compound	system	method	remark	result
α-cristobalite SiO$_{2}$(101) with an F coverage of 4.9 nm⁻²	ligand transfer F* + In(CH3)3 → CH3* + InF(CH3)2, which hands CH3 to a top Si atom (originally bonded to 3 O and 1 F), 1.63 nm² surface cell	ωB97M-V//r2SCAN+rVV10	r2SCAN+rVV10 missed its lab check on barriers	E$_{a}$ from the adsorbed state 0.91 eV; ΔE$_{TS}$ (relative to the separated reactants) 0.42 eV; reverse activation barrier relative to the adsorbed products 1.10 eV; overall activation barrier including product desorption (maximum energy increase from any state to a subsequent one) 0.91 eV
amorphous HfO$_{2}$ surface with an OH density of 6.7 nm⁻²	reaction O-H* + SiMe3Cl → O-SiMe3* + HCl (SiMe3Cl = chlorotrimethylsilane), 1.19 nm² supercell	rev-vdW-DF2//r2SCAN+rVV10	r2SCAN+rVV10 missed its lab check on barriers; a lower path may exist; one patch of a glass that a learned potential made	activation barrier relative to the adsorbed state 0.93 eV; saddle-point energy relative to the isolated reactants 0.22 eV
Si(100)-(2×1), with one H on each dimer atom	etch step (*Ge)2(*GeH)SiF + HF(g) + H2O(g) → (*Ge)(*GeH)SiF2 + *GeH + H2O(g) (HF breaking the Si-Ge back bond, with H2O as the proton's relay; Ge in place of three of the site's Si neighbours), 1.18 nm² cell	HSE06-D3(BJ)//r2SCAN+rVV10	r2SCAN+rVV10 missed its lab check on barriers; a higher saddle may lie on the way; the saddle covers only a later part of the step	E$_{a}$ from the adsorbed state 1.20 eV; ΔE$_{TS}$ (relative to the separated reactants) 0.42 eV
unpassivated, adsorbate-free Si(001) surface, 2×1	reaction H2O(g) → OH* + H* (dissociative adsorption) at the two atoms of one dimer (bare Ge and bare Ge), 2.36 nm² surface cell	r2SCAN+rVV10	this method missed its lab check on barriers; the adsorbed state is at another site	E$_{a}$ from the adsorbed state 1.04 eV
amorphous Al2O3 with 7.2 OH per nm²	reaction C3H9OSi* + H* → C3H10OSi at a full inhibitor layer of (diethylamino)trimethylsilane (bound by SiMe3(NEt2) + H* → SiC3H9* + C4H11N; 2.7 per nm²), 1.11 nm² cell	optB88-vdW//r2SCAN+rVV10	r2SCAN+rVV10 missed its lab check on layers' densities and losses; one patch of a glass that a learned potential made; the slab has a lower form	activation barrier 0.40 eV; energy change of reaction, with the products still adsorbed 0.23 eV; ΔE$_{rxn}$ to the separated products 1.41 eV; ΔE$_{des}$ (gaseous product) 1.19 eV
Cu2O(100) with 5.6 bridging OH per nm² (a model of copper's native oxide), carrying the product of Ru(EtCp)2 → C14H17Ru* + H* (by C-H scission, and then H2O leaves to the gas, taking the surface's OH with it)	reaction Ru(EtCp)(C7H8)* + H2 → RuH(C7H8)* + EtCpH, 1.43 nm² supercell	r2SCAN+rVV10	not checked against measurements; the precursor's own reaction is doubtful; the reference surface relaxed to a lower form; the surface rearranged as it relaxed	activation barrier relative to the adsorbed state 1.85 eV; saddle-point energy relative to the isolated reactants 1.75 eV; reaction energy with the products still adsorbed, referenced to the separated reactants 1.64 eV; ΔE, separated reactants → separated products 2.47 eV; ΔE$_{des}$ (gaseous product) 0.83 eV
β-Si$_{3}$N$_{4}$ (10$\bar{1}$0) surface with NH$_{2}$ and NH densities of 4.5 and 4.5 nm⁻², respectively	reaction NH2* + H2S → SH* + NH3 (surface group's replacement), 1.32 nm² surface cell	RPBE//r2SCAN+rVV10	not checked against measurements	energy barrier measured from an intermediate 1.05 eV; energy of the transition state above the separated reactants 1.05 eV; E$_{a}$,rev (from adsorbed products) 0.85 eV; effective energy barrier including the desorption step (largest climb from any state to any later state) 1.05 eV
H/O/TiN(111) with a full O layer on the next-layer N sites and an H:O ratio of 1:3, H sitting on O	reaction O-H* + Mo(cht)(CO)3 → O-Mo(CO)3(cht·H)* (Mo(cht)(CO)3 = tricarbonyl(cycloheptatriene)molybdenum), 0.93 nm² supercell	r2SCAN+rVV10	this method missed its lab check on barriers; a higher saddle may lie on the way; a lower path may exist; crowded by its periodic images	activation barrier relative to the adsorbed state 1.47 eV; saddle-point energy relative to the isolated reactants 0.47 eV